DFT results

r2SCAN predicts that ZrScSr2O6 (C2/m, #12) has a formation energy of -3.30 eV/atom.